We ran r2SCAN on an O vacancy with added NH near the a-HfO2/a-In2O3 interface (1.3 angstroms inside the In2O3 (amorphous) from interface 1) (remark: one site in one model; the passivant doesn't stay bonded at the defect; the defect moves or rebonds away from this site; its depth differs with its charge; this method missed its lab check) and found that its d(O-H), q = +6 is 0.996 Å, its harmonic wavenumber of the O-H stretching vibration for charge state +6 is 3065 cm^-1, its O-H stretching-mode wavenumber including anharmonicity, charge state +6 is 2648 cm^-1, its harmonic vibrational frequency of the O-D stretch, charge +6 is 2231 cm^-1 and its ν_anh(O-D), charge +6 is 2017 cm^-1.
When an O dangling bond (backed by one Si) with added H near the interface of SiO2 on 3C-SiC(001) (3.6 angstroms inside the SiO2 (amorphous) from interface 1) is calculated with r2SCAN (remark: one site in one model; this method missed its lab check), the d(O-H), q = 0 is 0.960 Å, the harmonic wavenumber of the O-H stretching vibration for charge state 0 is 3847 cm^-1, the O-H stretching-mode wavenumber including anharmonicity, charge state 0 is 3682 cm^-1, the harmonic vibrational frequency of the O-D stretch, charge 0 is 2801 cm^-1 and the ν_anh(O-D), charge 0 is 2712 cm^-1.
When W on Zn's site with added H near the interface of amorphous Al2O3 on amorphous InGaZn4O7 (0.0 Å into the amorphous Al2O3 from interface 1) is calculated with r2SCAN (remark: one site in one model; the passivant doesn't stay bonded at the defect; its depth differs with its charge; this method missed its lab check), the d(O-H), q = +5 is 0.973 Å, the harmonic wavenumber of the O-H stretching vibration for charge state +5 is 3627 cm^-1, the O-H stretching-mode wavenumber including anharmonicity, charge state +5 is 3438 cm^-1, the harmonic vibrational frequency of the O-D stretch, charge +5 is 2640 cm^-1 and the ν_anh(O-D), charge +5 is 2540 cm^-1.